Relaxed structures from a DFT study of these cases:
- a Ga vacancy with added 2 H near the interface of Al2O3 on GaN(0001)
- a Ga vacancy near the interface of Al2O3 on GaN(0001)

They can include metastable forms and reference structures, such as a clean host or a free molecule. Learned potentials proposed many of the starting structures, and made any amorphous part.

A periodic cell (Al52Ga74H6N75O79, charge +1), relaxed in r2SCAN:
286
Lattice="11.4785 0 0 -0.4415 11.47 0 -0.3313 -0.3754 23.6772" pbc="T T T"
N 3.457 0.884 -0.002
N 7.891 5.491 0.04
N 0.826 10.091 0.045
N 8.771 2.453 0.103
N 2.547 4.003 0.103
N 10.982 4.787 0.142
N 6.567 0.176 0.244
N 0.365 1.695 0.196
N 4.78 6.261 0.173
N 6.996 8.553 0.161
N 3.944 9.365 0.226
N 1.714 7.067 0.264
N 10.076 7.835 0.277
N 9.186 10.902 0.256
Ga 5.188 1.484 0.701
Ga 2.183 2.192 0.726
Ga 7.384 3.737 0.684
Ga 10.499 3.01 0.782
Ga 4.338 4.471 0.765
Ga 1.251 5.253 0.82
Ga 9.602 6.016 0.81
Ga 6.585 6.752 0.783
Ga 3.513 7.572 0.837
Ga 0.367 8.364 0.841
Ga 2.573 10.627 0.767
Ga 10.992 11.344 0.795
Ga 8.329 0.733 0.852
Ga 8.721 9.095 0.878
Ga 5.708 9.834 0.851
N 5.201 1.468 2.684
N 2.128 2.223 2.691
N 10.514 2.994 2.73
N 7.411 3.753 2.679
N 4.326 4.513 2.723
N 6.549 6.811 2.738
N 2.557 10.648 2.725
N 10.968 11.401 2.738
N 8.302 0.718 2.778
N 1.245 5.289 2.755
N 9.627 6.045 2.757
N 3.459 7.586 2.771
N 0.371 8.359 2.775
N 8.741 9.121 2.805
N 5.668 9.883 2.781
Ga 6.526 0.213 3.386
Ga 3.447 0.96 3.366
Ga 0.365 1.721 3.371
Ga 8.736 2.509 3.381
Ga 5.657 3.243 3.351
Ga 2.566 4.002 3.37
Ga 10.954 4.777 3.388
Ga 7.857 5.526 3.371
Ga 4.784 6.298 3.373
Ga 1.69 7.072 3.401
Ga 10.074 7.836 3.4
Ga 6.974 8.595 3.414
Ga 3.885 9.386 3.387
Ga 0.808 10.144 3.41
Ga 9.194 10.917 3.401
N 6.519 0.228 5.338
N 3.427 0.977 5.329
N 0.348 1.734 5.331
N 8.731 2.514 5.339
N 5.649 3.27 5.311
N 2.549 4.025 5.326
N 10.944 4.79 5.335
N 7.856 5.564 5.322
N 4.775 6.334 5.325
N 1.675 7.086 5.345
N 3.864 9.41 5.34
N 9.182 10.941 5.347
N 10.068 7.864 5.351
N 6.962 8.635 5.355
N 0.785 10.162 5.356
Ga 4.32 4.548 5.939
Ga 11.382 -0.041 6.006
Ga 8.284 0.729 5.988
Ga 5.188 1.498 5.967
Ga 2.105 2.249 5.982
Ga 10.501 3.009 5.974
Ga 7.408 3.793 5.972
Ga 1.225 5.302 5.977
Ga 9.621 6.073 5.967
Ga 6.544 6.844 5.972
Ga 3.446 7.614 5.951
Ga 0.361 8.375 5.986
Ga 8.737 9.157 5.968
Ga 5.631 9.918 5.98
Ga 2.538 10.675 6.003
N 5.155 1.524 7.919
N 2.082 2.268 7.947
N 10.49 3.006 7.928
N 7.401 3.823 7.928
N 4.308 4.58 7.884
N 1.206 5.316 7.937
N 9.627 6.095 7.912
N 6.557 6.884 7.926
N 3.444 7.64 7.895
N 0.38 8.391 7.938
N 8.726 9.2 7.901
N 5.602 9.952 7.936
N -0.108 -0.037 7.98
N 8.261 0.736 7.954
N 2.5 10.692 7.977
Ga 8.711 2.526 8.548
Ga 5.623 3.308 8.525
Ga 2.557 4.059 8.542
Ga 4.775 6.37 8.493
Ga 1.691 7.108 8.532
Ga 10.053 7.907 8.527
Ga 6.973 8.7 8.533
Ga 6.474 0.273 8.585
Ga 3.403 1.005 8.595
Ga 0.324 1.743 8.605
Ga 10.899 4.801 8.571
Ga 7.882 5.612 8.584
Ga 3.84 9.421 8.561
Ga 0.741 10.152 8.64
Ga 9.162 10.949 8.625
N 9.985 8.238 10.33
N 4.797 6.407 10.418
N 8.675 2.545 10.491
N 5.599 3.343 10.465
N 2.575 4.082 10.501
N 10.876 4.691 10.522
N 1.819 7.034 10.48
N 6.927 8.791 10.475
N 3.787 9.461 10.531
N 6.395 0.343 10.556
N 3.362 1.037 10.567
N 0.315 1.731 10.594
N 7.87 5.624 10.563
O 0.791 10.393 10.628
N 9.145 11.058 10.62
H 0.988 7.562 10.812
Ga 1.16 5.307 11.008
Ga 6.534 6.955 11.023
Ga 10.427 2.958 11.124
Ga 7.355 3.825 11.07
Ga 4.341 4.659 11.068
Ga 3.503 7.651 11.131
Ga 5.578 10.004 11.088
Ga 8.177 0.804 11.194
Ga 5.071 1.643 11.218
Ga 2.068 2.341 11.152
N 10.722 7.379 11.23
Ga 8.702 9.261 11.155
Ga 2.542 10.742 11.219
Ga -0.161 0.02 11.332
Ga 9.593 5.907 11.445
H 10.919 7.885 12.084
H 8.152 0.75 12.73
O 0.984 5.181 12.847
O 6.534 7.382 12.806
O 7.239 3.402 12.894
O 4.707 4.818 12.923
O 3.839 7.528 12.947
O 5.368 9.986 12.939
O 4.58 2.076 13.028
O 1.746 2.612 12.968
O 9.087 8.891 13
O 10.324 3.025 13.082
O 2.567 10.889 13.173
O 8.896 6.023 13.289
O -0.007 0.049 13.473
Al 8.066 7.589 13.646
Al 5.561 3.39 13.776
Al 0.425 3.708 13.77
O 0.274 7.982 13.808
Al 5.3 8.311 13.845
Al 8.656 2.889 13.886
Al 3.969 6.062 13.961
Al 4.193 10.771 13.99
Al 0.816 6.404 14.105
Al 2.876 2.536 14.339
Al 1.184 11.205 14.292
Al 10.392 8.887 14.381
O 8.618 1.264 14.734
Al 10.204 0.385 14.871
O -0.374 5.213 14.876
O 2.421 6.136 14.853
O 6.965 8.487 14.884
O 4.12 3.671 15.044
Al 9.243 5.667 15.04
O 4.28 9.366 15.043
O 5.239 0.549 15.09
O 5.088 6.798 15.073
O 6.616 2.889 15.217
O 8.948 3.919 15.242
O 2.353 1.043 15.302
O 1.364 3.296 15.282
O 9.512 7.538 15.273
O 9.413 10.175 15.254
Al 6.947 1.092 15.525
O 0.697 10.032 15.461
O 7.481 5.804 15.813
Al 7.933 9.526 15.964
O 10.892 1.321 16.229
Al 6.476 7.218 16.185
Al 7.456 4.053 16.373
O 7.007 10.924 16.361
Al 1.087 2.001 16.552
Al -0.171 4.96 16.646
Al 2.395 6.456 16.593
Al 4.053 9.107 16.735
Al 4.642 0.857 16.758
Al 4.359 3.966 16.773
O 2.522 8.211 16.844
O 0.75 6.327 17.026
Al 0.994 9.227 16.967
O 9.703 5.717 17.081
Al 9.581 7.524 17.219
O 7.929 8.237 17.184
O 6.276 1.404 17.252
O 3.843 2.347 17.329
O 5.291 7.969 17.38
O 10.807 8.834 17.437
O 0.013 3.406 17.461
O 5.953 4.39 17.454
O 3.278 5.208 17.476
O 4.011 10.727 17.519
Al 9.931 2.25 17.637
O 8.628 3.511 17.734
Al 7.299 0.221 17.96
O 8.872 0.877 18.207
O 1.629 1.387 18.186
O 1.633 9.856 18.54
Al 9.089 4.986 18.693
Al 3.318 2.299 19.057
O 9.782 7.307 19.078
Al 5.101 7.631 19.11
Al 10.329 9.223 19.163
O 6.02 10.777 19.224
Al 1.594 -0.045 19.269
Al 5.908 4.581 19.278
O -0.556 10.955 19.3
O 10.618 2.088 19.352
Al 0.329 3.393 19.406
O 2.138 3.666 19.35
O 10.755 4.896 19.43
Al 2.953 5.295 19.415
O 3.804 8.8 19.441
O 8.742 10.068 19.381
Al 4.187 10.632 19.438
O 4.683 5.97 19.475
O 1.732 6.63 19.497
Al 9.922 0.43 19.589
O 3.491 0.577 19.644
O 4.807 3.233 19.719
O 7.597 5.078 19.685
Al 2.002 8.43 19.702
Al -0.151 6.632 19.809
O 6.541 8.042 19.949
Al 7.176 9.621 19.867
O 0.203 8.487 20.134
O 1.633 -0.287 21.163
O 9.306 0.62 21.308
O 6.765 2.083 21.322
O 0.542 3.548 21.322
O 3.068 5.097 21.329
O 4.059 10.605 21.366
O 5.848 4.756 21.514
O 10.821 6.276 21.549
O 2.11 8.652 21.513
O 3.405 2.264 21.562
Al 5.264 2.915 21.592
O 9.012 3.829 21.578
O 7.273 9.729 21.634
Al 3.214 0.437 21.718
Al 7.649 5.102 21.674
O 8.056 6.887 21.719
O 10.061 9.252 21.731
O 4.867 7.625 21.755
Al 0.522 9.572 21.782
Al 8.377 2.115 21.895
Al 2.244 3.616 21.903
Al 10.646 4.494 21.947
Al 6.671 8.043 21.91
Al 4.507 5.877 21.989
Al 9.669 7.506 22.122
Al 3.725 8.992 22.063
Al 8.795 10.476 22.109
H 6.261 -0.233 22.9
H 0.025 1.31 22.852
H 1.385 6.719 22.921
N 5.285 2.862 23.65

A periodic cell (Al52Ga74H6N75O79, net moment 1 μB), relaxed in r2SCAN:
286
Lattice="11.4785 0 0 -0.4415 11.47 0 -0.3313 -0.3754 23.6772" pbc="T T T"
N 7.802 5.468 0.041
N 0.745 10.064 0.03
N 8.689 2.429 0.119
N 2.479 3.989 0.062
N 10.897 4.77 0.092
N 6.906 8.528 0.149
N 6.488 0.148 0.227
N 0.289 1.669 0.18
N 4.695 6.242 0.177
N 1.632 7.044 0.247
N 3.846 9.335 0.178
N 9.983 7.809 0.303
N 9.1 10.867 0.28
Ga 5.108 1.455 0.669
Ga 2.113 2.179 0.685
Ga 7.306 3.712 0.678
Ga 4.26 4.443 0.749
Ga 2.493 10.602 0.74
Ga 10.429 2.998 0.751
Ga 1.168 5.221 0.776
Ga 9.525 5.974 0.794
Ga 6.507 6.724 0.773
Ga 3.428 7.548 0.821
Ga 0.288 8.335 0.826
Ga 5.614 9.805 0.814
Ga 10.916 11.319 0.783
Ga 8.25 0.708 0.851
Ga 8.629 9.065 0.887
N 5.153 1.43 2.66
N 2.082 2.195 2.659
N 10.47 2.965 2.708
N 7.362 3.718 2.677
N 4.276 4.479 2.712
N 1.195 5.254 2.727
N 9.579 6.002 2.747
N 6.498 6.777 2.733
N 2.51 10.612 2.705
N 10.921 11.367 2.728
N 8.252 0.682 2.776
N 3.406 7.552 2.756
N 0.321 8.32 2.762
N 8.687 9.082 2.807
N 5.615 9.845 2.752
Ga 3.4 0.931 3.332
Ga 0.324 1.693 3.341
Ga 5.608 3.205 3.33
Ga 2.517 3.969 3.35
Ga 6.475 0.174 3.364
Ga 8.698 2.475 3.361
Ga 10.913 4.741 3.374
Ga 7.81 5.489 3.359
Ga 4.733 6.262 3.357
Ga 1.642 7.033 3.383
Ga 10.026 7.791 3.379
Ga 6.922 8.56 3.402
Ga 3.841 9.347 3.365
Ga 0.764 10.104 3.389
Ga 9.147 10.877 3.386
N 6.502 0.18 5.316
N 3.409 0.943 5.294
N 0.335 1.702 5.302
N 8.724 2.469 5.319
N 5.627 3.225 5.293
N 2.529 3.986 5.313
N 10.933 4.75 5.328
N 7.835 5.516 5.312
N 4.748 6.289 5.312
N 1.657 7.042 5.332
N 10.05 7.807 5.33
N 6.951 8.59 5.344
N 3.861 9.355 5.317
N 0.772 10.11 5.335
N 9.166 10.885 5.331
Ga 5.174 1.448 5.942
Ga 7.393 3.737 5.945
Ga 4.302 4.503 5.927
Ga 6.521 6.799 5.949
Ga 3.425 7.569 5.948
Ga 2.542 10.632 5.948
Ga 11.371 -0.074 5.962
Ga 8.273 0.682 5.958
Ga 2.09 2.208 5.967
Ga 10.493 2.968 5.963
Ga 1.216 5.262 5.975
Ga 9.603 6.024 5.96
Ga 0.335 8.32 5.967
Ga 8.735 9.095 5.963
Ga 5.626 9.87 5.966
N -0.084 -0.069 7.913
N 8.29 0.68 7.917
N 5.176 1.459 7.891
N 2.097 2.221 7.938
N 10.513 2.969 7.924
N 7.411 3.743 7.896
N 4.316 4.528 7.878
N 1.23 5.278 7.948
N 9.623 6.025 7.905
N 6.552 6.831 7.895
N 3.443 7.587 7.903
N 0.369 8.325 7.922
N 8.775 9.11 7.903
N 5.643 9.893 7.92
N 2.559 10.642 7.894
Ga 8.739 2.462 8.537
Ga 5.633 3.241 8.497
Ga 7.853 5.534 8.535
Ga 4.786 6.318 8.497
Ga 7.005 8.632 8.525
Ga 3.877 9.376 8.544
Ga 0.797 10.107 8.516
Ga 6.512 0.22 8.567
Ga 3.425 0.943 8.565
Ga 0.337 1.693 8.605
Ga 2.574 4.005 8.551
Ga 10.928 4.758 8.566
Ga 1.693 7.07 8.556
Ga 10.082 7.809 8.595
Ga 9.196 10.889 8.567
N 5.628 3.26 10.426
N 4.827 6.348 10.428
N 0.898 10.331 10.426
N 6.488 0.287 10.53
N 3.407 0.96 10.527
N 8.743 2.463 10.48
N 2.614 4.025 10.527
N 10.929 4.752 10.544
N 7.829 5.52 10.495
N 10.081 7.774 10.481
N 7.036 8.699 10.463
N 3.896 9.402 10.5
N 9.232 10.911 10.525
N 0.33 1.698 10.602
N 1.799 7.029 10.558
H 1.057 7.681 10.834
Ga 7.391 3.725 11.03
Ga 4.408 4.583 11.067
Ga 1.237 5.25 11.092
Ga 9.591 6.072 11.114
Ga 6.585 6.894 11.066
Ga 3.577 7.625 11.141
Ga 8.889 9.1 11.079
Ga 5.688 9.945 11.068
Ga 8.294 0.684 11.197
Ga 5.132 1.556 11.189
Ga 2.114 2.246 11.153
Ga 10.454 2.971 11.161
Ga 2.61 10.645 11.225
Ga -0.067 -0.129 11.254
H 8.346 0.59 12.732
O 7.266 3.306 12.844
O 6.759 7.399 12.845
H -0.243 7.518 12.757
O 4.91 4.792 12.896
O 1.137 5.08 12.936
O 4.112 7.545 12.921
O 5.461 10.015 12.903
O 4.653 2.026 12.97
O 1.806 2.416 12.994
O 9.233 6.219 12.97
O 9.256 9.016 12.964
O -0.11 10.822 13.038
O 10.333 3.061 13.123
O 2.654 10.825 13.104
O 0.184 7.747 13.6
Al 8.287 7.734 13.672
Al 5.618 3.317 13.766
Al 0.535 3.54 13.791
Al 5.506 8.414 13.84
Al 8.629 3.019 13.944
Al 4.323 6.095 13.919
Al 10.703 9.465 14.033
Al 4.253 10.831 13.954
Al 1.667 -0.202 14.313
Al 1.025 6.263 14.295
Al 2.968 2.4 14.371
Al 9.603 5.706 14.604
O 2.769 6.145 14.732
O 8.668 1.462 14.806
O -0.293 4.951 14.833
O 7.061 8.683 14.883
O 5.532 0.503 14.999
O 4.168 3.59 14.994
O 4.361 9.376 15.004
O 8.597 4.405 15.057
O 5.441 6.763 15.099
O 3.049 0.774 15.192
O 0.438 0.87 15.15
O 9.302 7.352 15.182
O 0.735 9.752 15.228
O 9.514 10.35 15.203
O 6.662 3.012 15.254
O 1.49 3.152 15.318
Al 10.176 0.636 15.372
Al 7.004 1.241 15.622
Al 8.011 9.777 15.916
O 0.865 6.535 16.199
Al 7.348 4.318 16.449
Al 2.593 6.523 16.441
Al 6.604 7.441 16.368
O 7.713 -0.263 16.526
Al 4.46 0.856 16.5
Al 0.727 2.045 16.642
Al -0.016 5.056 16.629
Al 4.22 3.909 16.733
Al 4.057 9.194 16.689
O 10.38 1.606 16.815
O 2.584 8.23 16.823
Al 0.925 9.067 16.842
O 7.563 6.084 16.985
O 10.015 5.79 17.146
Al 9.386 7.455 17.056
O 6.084 1.439 17.229
O 7.98 8.569 17.169
O 3.721 2.33 17.3
O 5.769 4.357 17.422
O 3.121 5.183 17.427
O 5.268 8.091 17.408
O 10.737 8.688 17.361
O 3.921 10.774 17.464
O 0.244 3.634 17.565
O 8.497 3.745 17.727
Al 7.082 0.352 18.082
O 1.509 1.354 18.128
Al 9.485 2.389 18.074
O 1.482 9.802 18.433
Al 8.874 5.36 18.599
O 8.461 1.116 18.768
Al 3.235 2.269 19.004
O 9.514 7.232 19.049
Al 10.185 9.227 19.021
Al 4.99 7.645 19.111
Al 1.47 -0.075 19.178
Al 5.788 4.577 19.224
O 5.857 10.743 19.231
O -0.692 10.965 19.173
O 1.51 6.598 19.303
Al 0.25 3.474 19.424
O 2.102 3.636 19.446
Al 2.823 5.304 19.384
O 4.549 5.973 19.412
O 3.651 8.778 19.427
O 8.652 10.098 19.435
Al 4.037 10.618 19.385
O 10.545 2.149 19.485
O 3.339 0.551 19.628
O 10.545 4.898 19.564
Al 1.828 8.404 19.622
Al 9.836 0.434 19.696
O 4.744 3.195 19.713
O 7.437 5.092 19.732
Al -0.376 6.632 19.819
O 6.438 8.051 19.945
Al 7.068 9.638 19.86
O 0.01 8.468 20.047
O 1.493 -0.334 21.107
O 0.464 3.583 21.328
O 2.934 5.172 21.308
O 3.908 10.571 21.33
O 9.291 0.602 21.421
O 6.668 2.014 21.363
O 1.949 8.582 21.446
O 5.711 4.729 21.548
O 3.333 2.245 21.57
Al 5.179 2.883 21.576
O 8.878 3.804 21.602
Al 7.523 5.079 21.64
O 10.725 6.324 21.581
O 7.172 9.725 21.636
Al 3.088 0.416 21.669
O 7.948 6.876 21.73
O 4.759 7.606 21.728
Al 2.172 3.623 21.837
O 9.97 9.229 21.774
Al 0.39 9.543 21.759
Al 8.287 2.092 21.913
Al 10.521 4.505 21.857
Al 6.567 8.034 21.894
Al 4.4 5.865 21.998
Al 3.577 8.952 22
Al 8.702 10.442 22.137
Al 9.548 7.501 22.159
H -0.066 1.279 22.835
H 6.196 -0.252 22.883
H 1.301 6.699 22.904
N 3.037 0.48 23.644
N 5.208 2.835 23.656

A periodic cell (Al52Ga74H6N75O79, net moment 1 μB), relaxed in r2SCAN:
286
Lattice="11.4785 0 0 -0.4415 11.47 0 -0.3313 -0.3754 23.6772" pbc="T T T"
N 7.801 5.468 0.045
N 0.744 10.063 0.029
N 8.688 2.429 0.117
N 2.479 3.989 0.064
N 10.896 4.772 0.084
N 6.487 0.149 0.225
N 0.288 1.67 0.178
N 4.693 6.242 0.178
N 1.63 7.045 0.247
N 6.907 8.528 0.151
N 3.847 9.336 0.175
N 9.982 7.81 0.304
N 9.099 10.867 0.279
Ga 5.106 1.456 0.664
Ga 2.112 2.179 0.68
Ga 10.428 3.001 0.742
Ga 7.304 3.712 0.673
Ga 4.259 4.444 0.747
Ga 2.492 10.602 0.733
Ga 8.249 0.709 0.845
Ga 1.164 5.222 0.768
Ga 9.525 5.975 0.788
Ga 6.505 6.724 0.769
Ga 3.427 7.55 0.815
Ga 0.286 8.336 0.822
Ga 5.613 9.806 0.807
Ga 10.916 11.319 0.776
Ga 8.629 9.065 0.882
N 5.149 1.434 2.659
N 2.079 2.199 2.658
N 10.468 2.97 2.704
N 7.359 3.721 2.676
N 4.271 4.483 2.713
N 1.192 5.258 2.725
N 9.577 6.006 2.748
N 6.494 6.78 2.732
N 5.611 9.85 2.749
N 2.506 10.616 2.703
N 10.919 11.372 2.726
N 8.249 0.686 2.773
N 3.401 7.556 2.753
N 0.318 8.325 2.763
N 8.685 9.085 2.807
Ga 3.396 0.935 3.325
Ga 0.321 1.699 3.334
Ga 5.604 3.209 3.324
Ga 2.512 3.974 3.345
Ga 6.472 0.179 3.356
Ga 8.696 2.48 3.354
Ga 10.911 4.745 3.369
Ga 7.807 5.492 3.35
Ga 4.728 6.266 3.351
Ga 1.639 7.036 3.378
Ga 10.023 7.795 3.374
Ga 6.917 8.564 3.392
Ga 3.837 9.351 3.358
Ga 0.76 10.109 3.384
Ga 9.144 10.883 3.378
N 6.498 0.188 5.311
N 3.403 0.952 5.29
N 0.33 1.71 5.3
N 8.723 2.477 5.316
N 5.621 3.232 5.29
N 2.521 3.994 5.312
N 10.93 4.758 5.329
N 7.83 5.523 5.308
N 4.74 6.296 5.309
N 1.651 7.05 5.334
N 10.045 7.816 5.335
N 6.943 8.597 5.338
N 3.853 9.36 5.313
N 0.766 10.118 5.337
N 9.162 10.894 5.327
Ga 5.168 1.456 5.935
Ga 7.388 3.742 5.936
Ga 4.295 4.508 5.922
Ga 9.596 6.026 5.947
Ga 6.513 6.804 5.937
Ga 3.42 7.575 5.945
Ga 8.723 9.108 5.943
Ga 2.54 10.642 5.94
Ga 11.366 -0.062 5.956
Ga 8.269 0.692 5.95
Ga 2.085 2.216 5.965
Ga 10.491 2.976 5.962
Ga 1.212 5.271 5.978
Ga 0.334 8.329 5.959
Ga 5.617 9.88 5.953
N -0.091 -0.054 7.912
N 8.288 0.692 7.91
N 5.171 1.469 7.884
N 2.09 2.232 7.937
N 10.512 2.984 7.927
N 7.408 3.751 7.887
N 4.308 4.535 7.873
N 9.614 6.036 7.903
N 6.542 6.838 7.885
N 3.433 7.595 7.904
N 0.358 8.338 7.935
N 8.756 9.124 7.894
N 5.632 9.904 7.908
N 2.555 10.654 7.888
N 1.225 5.294 7.956
Ga 8.737 2.475 8.533
Ga 5.628 3.251 8.49
Ga 7.839 5.54 8.522
Ga 4.777 6.321 8.492
Ga 10.057 7.824 8.503
Ga 6.981 8.64 8.505
Ga 3.869 9.385 8.54
Ga 0.796 10.132 8.503
Ga 6.508 0.23 8.554
Ga 3.422 0.958 8.563
Ga 0.335 1.706 8.615
Ga 2.568 4.013 8.557
Ga 10.927 4.77 8.573
Ga 1.69 7.082 8.569
Ga 9.191 10.905 8.564
N 5.634 3.272 10.414
N 4.831 6.343 10.421
N 9.976 7.786 10.443
N 7.008 8.7 10.444
N 0.897 10.351 10.418
N 6.493 0.29 10.51
N 3.408 0.971 10.52
N 8.749 2.482 10.475
N 2.611 4.031 10.528
N 7.831 5.541 10.478
N 3.886 9.405 10.493
N 9.232 10.924 10.521
N 0.332 1.706 10.615
N 10.931 4.777 10.553
N 1.819 7.03 10.572
H 10.862 8.06 10.859
Ga 7.391 3.738 11.029
H 1.182 7.706 10.992
Ga 4.406 4.58 11.077
Ga 1.247 5.255 11.132
Ga 6.571 6.892 11.07
Ga 3.602 7.624 11.148
Ga 8.77 9.169 11.119
Ga 5.667 9.96 11.066
Ga 8.287 0.711 11.191
Ga 5.146 1.56 11.176
Ga 2.122 2.255 11.175
Ga 10.458 2.982 11.182
Ga 9.57 6.024 11.164
Ga 2.613 10.659 11.229
Ga -0.069 -0.118 11.284
H 8.334 0.591 12.722
O 7.284 3.332 12.837
O 6.74 7.421 12.831
O 4.716 1.997 12.946
O 4.902 4.788 12.902
O 4.108 7.543 12.923
O 9.217 9.004 12.926
O 5.451 10.024 12.894
O 1.825 2.437 13.012
O 1.162 5.083 12.953
O 9.152 6.191 12.958
O -0.094 10.771 13.028
O 10.339 3.086 13.122
O 2.656 10.839 13.092
O 0.146 7.741 13.682
Al 8.266 7.731 13.677
Al 5.629 3.304 13.761
Al 0.545 3.574 13.814
Al 5.495 8.423 13.847
Al 4.308 6.095 13.932
Al 8.625 3.03 13.967
Al 10.795 9.31 13.982
Al 4.247 10.853 13.953
Al 1.667 -0.216 14.322
Al 0.997 6.362 14.267
Al 2.934 2.406 14.428
Al 9.63 5.721 14.572
O 2.757 6.142 14.741
O 8.694 1.446 14.784
O -0.283 4.958 14.84
O 7.052 8.691 14.88
O 5.554 0.498 15
O 4.187 3.562 14.995
O 4.353 9.386 14.996
O 0.443 0.891 15.11
O 8.624 4.422 15.067
O 5.447 6.762 15.095
O 3.07 0.767 15.187
O 6.705 3.003 15.234
O 9.244 7.326 15.186
O 9.549 10.299 15.169
Al 10.195 0.585 15.347
O 1.491 3.156 15.349
O 0.792 9.793 15.272
Al 7.034 1.226 15.615
Al 8.046 9.764 15.9
O 0.866 6.522 16.266
Al 2.587 6.5 16.449
Al 6.617 7.44 16.37
Al 4.485 0.846 16.499
Al 7.373 4.318 16.45
O 7.307 11.199 16.515
Al 0.71 2.027 16.642
Al -0.021 5.05 16.632
Al 4.235 3.897 16.734
Al 4.059 9.186 16.681
O 10.383 1.544 16.814
O 2.606 8.206 16.843
Al 0.939 9.037 16.839
O 7.56 6.078 17.016
Al 9.391 7.447 17.054
O 6.11 1.429 17.22
O 10.018 5.787 17.175
O 7.988 8.567 17.168
O 3.738 2.316 17.296
O 5.786 4.337 17.413
O 3.138 5.163 17.433
O 5.281 8.096 17.405
O 10.742 8.674 17.363
O 3.934 10.767 17.463
O 0.197 3.609 17.567
O 8.512 3.732 17.73
Al 7.106 0.338 18.072
O 1.518 1.345 18.121
Al 9.51 2.376 18.061
O 1.494 9.786 18.439
Al 8.872 5.357 18.602
O 8.473 1.112 18.769
Al 3.227 2.258 18.99
Al 10.19 9.215 19.018
O 9.518 7.233 19.07
Al 4.998 7.64 19.102
Al 1.476 -0.09 19.169
Al 5.792 4.57 19.211
O 5.869 10.738 19.225
O -0.684 10.954 19.174
O 1.519 6.588 19.319
Al 0.248 3.464 19.427
O 2.098 3.628 19.437
Al 2.831 5.293 19.381
O 4.559 5.969 19.412
O 3.665 8.774 19.442
O 8.66 10.091 19.444
Al 4.047 10.614 19.379
O 10.555 2.134 19.488
O 3.345 0.546 19.627
O 10.546 4.889 19.595
Al 1.838 8.395 19.623
Al 9.843 0.425 19.695
O 4.739 3.197 19.708
O 7.436 5.082 19.736
Al -0.369 6.63 19.824
O 6.442 8.043 19.947
Al 7.073 9.629 19.857
O 0.018 8.466 20.055
O 1.056 11.132 21.107
O 0.468 3.57 21.334
O 2.941 5.16 21.306
O 3.917 10.572 21.332
O 9.293 0.599 21.422
O 6.664 2.009 21.367
O 1.955 8.578 21.45
O 3.337 2.242 21.573
Al 5.176 2.882 21.567
O 8.876 3.8 21.605
O 5.712 4.723 21.558
Al 7.522 5.074 21.637
O 10.735 6.327 21.59
O 7.172 9.72 21.636
Al 3.092 0.413 21.66
O 7.95 6.869 21.735
O 4.764 7.601 21.736
Al 0.393 9.537 21.75
Al 2.175 3.617 21.837
Al 10.523 4.505 21.834
O 9.973 9.226 21.78
Al 8.286 2.087 21.906
Al 6.569 8.029 21.891
Al 4.402 5.86 21.995
Al 3.584 8.951 21.992
Al 8.702 10.439 22.132
Al 9.55 7.499 22.155
H -0.066 1.281 22.833
H 6.194 -0.25 22.881
H 1.296 6.703 22.904
N 3.036 0.48 23.644
N 5.206 2.835 23.659
